Calculated properties

rev-vdW-DF2//r2SCAN+rVV10 predicts that the reaction Hf(NMe2)4 → C8H23HfN4* + H* (by C-H scission; Hf(NMe2)4 = tetrakis(dimethylamido)hafnium) at a full inhibitor layer of phenol (bound by phenol → C6H5O* + ½ H2; 2.5 per nm²), less one molecule per cell, on bare Ru(0001) (1.57 nm² cell) (remark: not checked against measurements) has a reaction energy (from the separated reactants to the adsorbed products) of -0.96 eV.
transition-state theory on r2SCAN+rVV10 gives the reaction [C6H6N]* + Hf(MeCp)2Me(OMe) → Me* + [C6H6N]Hf(MeCp)2(OMe)* (Hf(MeCp)2Me(OMe) = methoxo(methyl)bis(methylcyclopentadienyl)hafnium) at a full inhibitor layer of aniline (bound by aniline → C6H6N* + ½ H2; 2.7 per nm²) on bare W(110) (1.48 nm² cell, gas at 10 Pa) (remark: not checked against measurements; an unconfirmed saddle; with estimated vibrations) a log10 of the prefactor of the reaction from the adsorbed state in s⁻¹ (250 °C) of 9.7 and a log10 of the rate constant of the reaction from the adsorbed state in s⁻¹ (250 °C) of -1.9.
transition-state theory on HSE06-D3(BJ)//r2SCAN+rVV10 gives the reaction O-H* + MoO2Cl2 → O-MoO2Cl* + HCl at a full inhibitor layer of phenylphosphonic acid (bound by PhPO3H2 + OH* → PC6H6O3* + H2O; 3.4 per nm²), less one molecule per cell, on amorphous SiO$_{2}$ with 4.1×10¹⁴ OH/cm² (A = 1.45 nm², P = 10 Pa) (remark: not checked against measurements; one patch of a glass that a learned potential made; the slab has a lower form; with estimated vibrations) a log10 of the rate constant of the reaction from the adsorbed state in s⁻¹ (400 °C) of 1.5.
transition-state theory on r2SCAN+rVV10 predicts that RuO4 adsorbed on a full inhibitor layer of 2,2,6,6-tetramethyl-3,5-heptanedione (enol) (bound by Hthd → C11H19O2* + ½ H2; 1.7 per nm²) on clean (100) surface of TiN (A = 1.78 nm², P = 10 Pa) (remark: not checked against measurements; its electronic state is in doubt; with estimated vibrations) has a log10 of the equilibrium fractional coverage by the intact molecule, ignoring reactions (250 °C) of 0.0.